Within r2SCAN's harmonic phonons, Rb2Ti2O5 in C2/m is found to have a zero-point shift of the gap at a fixed lattice, with r2SCAN's phonons of -647 meV and a shift of the gap at 300 K at a fixed lattice, with r2SCAN's phonons of -769 meV.